r²SCAN+U run on SrMn3(PO4)3 (Imma, orthorhombic) finished: elastic modulus c11 = 196 GPa, elastic modulus c12 = 79.2 GPa, elastic modulus c13 = 67.1 GPa, elastic modulus c22 = 162 GPa, elastic modulus c23 = 61.1 GPa, elastic modulus c33 = 188 GPa
r²SCAN+U run on CaPu4O12 (C2/m, monoclinic) finished: E above hull = 177 meV per atom, theoretical density = 7.30 g/cm3
r²SCAN run on CaYRh2In4 (Amm2, orthorhombic) finished: formation enthalpy = -0.7 eV atom⁻¹
r²SCAN run on ThRuIn (C2/m) finished: V/N = 23 Å^3/atom
r²SCAN+U run on CuCrAsO6 (P42nm, tetragonal) finished: Curie temperature = 179 K, mean-field ordering temperature = 367 K, paramagnetic Curie–Weiss temperature = -525 K
r²SCAN+U+rVV10 run on MnGa2Br8 (C2/m, monoclinic) finished: average volume of manganese atoms by Bader partitioning = 12.4 Å^3, average volume of gallium atoms by Bader partitioning = 12.6 Å^3, average volume of bromine atoms by Bader partitioning = 37.3 Å^3
HSE run on KHgMnBr5 (C2/c, monoclinic) finished: calculated E_g^dir = 2.55 eV, calculated band gap with SOC = 2.52 eV
r²SCAN run on Pd2Ag5Au5 (C2/m, monoclinic) finished: mean net atomic charge of Pd from Bader analysis = -0.05 e, mean net atomic charge of Ag from Bader analysis = 0.22 e, mean net atomic charge of Au from Bader analysis = -0.20 e
r²SCAN run on La2RuGa (P21/m, monoclinic) finished: CIE L* = 79, color coordinate a* = 1, CIELAB b* (+ yellow, − blue) = -1, chroma C* = 1
r²SCAN+rVV10 run on KThSb2Se6 (P21/c, monoclinic) finished: mean net atomic charge of K from Bader analysis = 0.82 e, mean net atomic charge of Th from Bader analysis = 2.23 e, mean net atomic charge of Sb from Bader analysis = 1.00 e, mean net atomic charge of Se from Bader analysis = -0.84 e
r²SCAN run on Sc4Mg (I4/mmm, tetragonal) finished: real part of the dielectric constant at a wavelength of 633 nm = -3.2, ε_2 at 633 nm = 15
r²SCAN run on Zr12PtIn3 (P4/mmm) finished: interband part of Im ε(ω) at a photon energy of 3 eV = 13, interband part of Im ε(ω) at a photon energy of 5 eV = 6.7
r²SCAN+rVV10 run on La5SbSe4 (I4/mmm, tetragonal) finished: DOS(E_F) (with SOC) = 0.53 per eV per atom
r²SCAN run on HfTa2N (P4/nmm, tetragonal) finished: hafnium electric field gradient (V_zz) = -20.9 ×10²¹ V/m², Hf-site field-gradient asymmetry parameter = 0.00, unsigned quadrupole coupling constant (QCC) of Hf = 1705 MHz, max. NQR freq. (Hf) = 365 MHz, nitrogen electric field gradient (V_zz) = -2.30 ×10²¹ V/m², N-site field-gradient asymmetry parameter = 0.00
r²SCAN+U+rVV10 run on Rb3K3NiBr8 (R-3m, rhombohedral) finished: m_e* (DOS) = 5.3 m₀, effective density of states in the conduction band at room temperature = 3.1e+20 cm^-3, E(next same-spin CB) − E(lowest CB) = 0.00 eV, ΔE from CBM to opposite-spin CBM = 1.13 eV, hole mass = 21 m₀, density of states effective mass of holes = 10 m₀
r²SCAN run on Sr4V2O9 (P-3c1) finished: hole effective mass in the ab plane = 18 m₀
r²SCAN run on Y(HF)(BF4)2F (P21/m, monoclinic) finished: yttrium electric field gradient (V_zz) = 7.70 ×10²¹ V/m², Y-site field-gradient asymmetry parameter = 0.13, hydrogen electric field gradient (V_zz) = 3.16 ×10²¹ V/m², H-site field-gradient asymmetry parameter = 0.03, unsigned quadrupole coupling constant (QCC) of H = 0.219 MHz, max. NQR freq. (H) = 0.166 MHz
r²SCAN run on ordered Sr0.25Ca0.75Al2 (R3m, rhombohedral) (remark: metallic, and in good metals electrons carry most of the heat) finished: ratio of bulk to shear moduli (K/G) = 1.30, longitudinal acoustic velocity = 6.61 km/s, sound velocity v_T (shear mode) = 4.07 km/s, mean acoustic wave velocity = 4.49 km/s, Debye temperature = 479 K, theoretical minimum κ_L = 1.1 W/mK
r²SCAN run on Sr4MgZn2 (R-3m, rhombohedral) finished: 400–700 nm absorption cross section per volume of a sphere in water in the small-particle limit = 38 μm²/μm³, 700–1350 nm absorption cross section per volume of a sphere in water in the small-particle limit = 8.8 μm²/μm³
r²SCAN shifted to the HSE06 gap run on Na(H3PO4)(H2PO4) (P21/c) finished: direct absorption edge (α = 1 μm⁻¹) = 8.36 eV, calculated absorption onset energy minus bandgap = 0.79 eV, direct absorption edge (α = 10 μm⁻¹) = 9.34 eV, direct optical absorption coefficient α at λ = 589 nm = 0.00 per μm, limiting efficiency of a 0.5-micrometre-thick solar cell based on the direct absorption spectrum = 0.0 %
r²SCAN run on CaMg3Ga4 (P4/mmm, tetragonal) finished: unsigned quadrupole coupling constant (QCC) of Ga = 6.34 MHz, max. NQR freq. (Ga) = 3.49 MHz
r²SCAN run on Sc3Rh5 (Cmmm, orthorhombic) finished: mean net atomic charge of Sc from Bader analysis = 1.57 e, mean net atomic charge of Rh from Bader analysis = -0.94 e
HSE run on Ba3Rh2WO9 (P63/mmc, hexagonal) finished: calculated E_g^dir = 3.25 eV, calculated band gap with SOC = 3.10 eV, calculated lowest direct energy gap with spin–orbit effects = 3.10 eV
r²SCAN run on Ca5Ru2N6 (C2/c) finished: net magnetization = 0.0 μB per atom
r²SCAN run on MnNi6Zn (P4/mmm) finished: net magnetization = 0.8 μB per atom
r²SCAN run on Rb2CrTe3O12 (R-3m, rhombohedral) finished: energy separation to the next valence band of the same spin = 0.22 eV
r²SCAN run on V8Ni (I4/mmm, tetragonal) finished: elastic modulus c11 = 308 GPa, elastic modulus c12 = 152 GPa, elastic modulus c13 = 146 GPa, elastic modulus c33 = 298 GPa, elastic modulus c44 = 44.8 GPa, elastic modulus c66 = 54.6 GPa
r²SCAN run on WNi4Cu (C2/m, monoclinic) finished: total spin magnetization with SOC = 0.59 μB per formula unit
r²SCAN shifted to the HSE06 gap run on Rb2KReO4 (I-4, tetragonal) finished: direct absorption edge (α = 1 μm⁻¹) = 3.36 eV, calculated absorption onset energy minus bandgap = 0.12 eV, direct absorption edge (α = 10 μm⁻¹) = 3.61 eV, direct optical absorption coefficient α at λ = 589 nm = 0.00 per μm, limiting efficiency of a 0.5-micrometre-thick solar cell based on the direct absorption spectrum = 1.7 %
r²SCAN run on La3NiGeS7 (P1, triclinic) finished: elastic modulus c45 = 0.1 GPa, elastic modulus c46 = 5.1 GPa, elastic modulus c56 = 0.3 GPa
HSE run on SrBSe3 (P21/c, monoclinic) finished: calculated band-gap energy = 2.0 eV
r²SCAN run on RbSmMo2O8 (Pbcn, orthorhombic) finished: energy spacing of the two uppermost valence bands = 0.00 eV